Simulation summary

formula, symmetry, functional, calculated band gap [eV]
BaCu₂Te₂, Pnma, DD-r2SCANH with spin-orbit coupling, 1.12